Simulation summary

Q: What does r²SCAN+rVV10 give for GeBi4Te7 (space group P-3m1)?
A: The lowest optical phonon at the zone centre (negative if imaginary) is 11.59 cm⁻¹.

Q: What does PW91 give for wurtzite SiGe (space group P63mc) (-4.5% [11-20] uniaxial strain, lateral dimensions fixed)?
A: The lowest optical phonon at the zone centre (negative if imaginary) is 65.61 cm⁻¹.

Q: What does non-SCC DFTB (tight binding) give for wurtzite boron nitride ((0001) biaxial strain, ε = -0.75%)?
A: The lowest optical phonon at the zone centre (negative if imaginary) is 463.5 cm⁻¹.

Task: estimate the MACE-MPA-0 (machine-learned potential) result for CdSc2O4 (space group R3m).
Answer: lowest optical phonon at the zone centre (negative if imaginary) 51.92 cm⁻¹

Q: What does DFT-PBEsol give for cubic BaSnO3 (space group Pm-3m)?
A: The lowest optical phonon at the zone centre (negative if imaginary) is 126.5 cm⁻¹.

Task: estimate the PET-OMat-S (machine-learned potential) result for ScInN2 (space group P4/mmm) (uniaxial strain ∥ [110]: +3.6%).
Answer: lowest optical phonon at the zone centre (negative if imaginary) -99.28 cm⁻¹

Q: What does DFT-PBE give for B20 CoSi (space group P213) (-1% uniaxial strain along [001])?
A: The lowest optical phonon at the zone centre (negative if imaginary) is 189.9 cm⁻¹.

Q: What does MACE-MPA-0 (machine-learned potential) give for Ca2RuSnO6 (space group I4/m) (remark: not the ground state)?
A: The lowest optical phonon at the zone centre (negative if imaginary) is -155.5 cm⁻¹.

Task: estimate the PET-OMat-S (machine-learned potential) result for K6InAuS4 (space group R-3).
Answer: lowest optical phonon at the zone centre (negative if imaginary) -79.47 cm⁻¹

Task: estimate the optB88-vdW result for TlAlSSe (space group R3m).
Answer: lowest optical phonon at the zone centre (negative if imaginary) 47.68 cm⁻¹

Task: estimate the DFT-PBEsol result for anti-Ruddlesden–Popper Ca4Bi2O.
Answer: lowest optical phonon at the zone centre (negative if imaginary) 59.64 cm⁻¹

Task: estimate the DFT-PBE result for a two-dimensional (2D) nanosheet of gold(I) bromide (AuBr) (-1% in-plane biaxial strain).
Answer: lowest optical phonon at the zone centre (negative if imaginary) 32.11 cm⁻¹

Task: estimate the SevenNet-0 (machine-learned potential) result for Sr2HfSnO6 (space group Fm-3m).
Answer: lowest optical phonon at the zone centre (negative if imaginary) -150.3 cm⁻¹

Q: What does PET-OMat-S (machine-learned potential) give for Si3C5 (space group P-43m)?
A: The lowest optical phonon at the zone centre (negative if imaginary) is 376.3 cm⁻¹.

Task: estimate the DFT (r2SCAN) result for HgZnTe2 (space group P3m1).
Answer: lowest optical phonon at the zone centre (negative if imaginary) 26.66 cm⁻¹

Q: What does DFT (r2SCAN) give for LaScAl2O6 (space group I-42m)?
A: The lowest optical phonon at the zone centre (negative if imaginary) is -210.1 cm⁻¹.

Q: What does PW91 give for CaSrSn2O6 (space group Fm-3m)?
A: The lowest optical phonon at the zone centre (negative if imaginary) is -219.1 cm⁻¹.

Task: estimate the DFT-PBE result for a two-dimensional (2D) nanosheet of tantalum disulfide (TaS2).
Answer: lowest optical phonon at the zone centre (negative if imaginary) 213.9 cm⁻¹

Task: estimate the MACE-MPA-0+D3(BJ) (machine-learned potential) result for Al4PSb3 (space group Pmm2) (+1% biaxial strain in the (001) plane).
Answer: lowest optical phonon at the zone centre (negative if imaginary) 62.34 cm⁻¹

Q: What does rev-vdW-DF2 give for Sn2GeSe6 (space group P-31m) (+1.2% biaxial strain in the (0001) plane)?
A: The lowest optical phonon at the zone centre (negative if imaginary) is 47.94 cm⁻¹.

Q: What does PET-OMat-S (machine-learned potential) give for Si3As4 (space group P31c)?
A: The lowest optical phonon at the zone centre (negative if imaginary) is 53.62 cm⁻¹.

Q: What does DFT-PBEsol give for tetragonal copper(I) sulfide (uniaxial strain ∥ [110]: -1%)?
A: The lowest optical phonon at the zone centre (negative if imaginary) is 52.27 cm⁻¹.

Q: What does WC give for Ni2PCl (space group P-4m2) (+2% biaxial strain in the (001) plane)?
A: The lowest optical phonon at the zone centre (negative if imaginary) is 107.8 cm⁻¹.

Q: What does revPBE give for Zn2SSe (space group P-4m2)?
A: The lowest optical phonon at the zone centre (negative if imaginary) is 69.25 cm⁻¹.

Q: What does CHGNet 0.3.0 (machine-learned potential) give for alpha-NiS (space group P63/mmc)?
A: The lowest optical phonon at the zone centre (negative if imaginary) is -150.8 cm⁻¹.

Task: estimate the EDIP (force field) result for 2H-silicon ((0001) biaxial strain, ε = +3%).
Answer: lowest optical phonon at the zone centre (negative if imaginary) 178.8 cm⁻¹

Q: What does DFT-PBEsol give for hexagonal close-packed tin?
A: The lowest optical phonon at the zone centre (negative if imaginary) is 28.59 cm⁻¹.

Q: What does DFT-PBEsol give for Hf2ZrGeO8 (space group P2/m)?
A: The lowest optical phonon at the zone centre (negative if imaginary) is 85.75 cm⁻¹, the mean electronic relative permittivity is 4.836 and the long-wavelength refractive index (mean over directions) is 2.199.

Task: estimate the PBE+D2 result for α-magnesium chloride (space group R-3m) ((0001) biaxial strain, ε = +1.2%).
Answer: lowest optical phonon at the zone centre (negative if imaginary) 148.8 cm⁻¹

Task: estimate the MACE-MPA-0 (machine-learned potential) result for Sc4YInN6 (space group Pm).
Answer: lowest optical phonon at the zone centre (negative if imaginary) 108.2 cm⁻¹

Task: estimate the PET-OMAD-S (machine-learned potential) result for W2MoSi6 (space group C222).
Answer: lowest optical phonon at the zone centre (negative if imaginary) 146.2 cm⁻¹

Q: What does DFT-PBEsol give for fluorite-type cobalt disilicide (space group Fm-3m)?
A: The lowest optical phonon at the zone centre (negative if imaginary) is 340.6 cm⁻¹.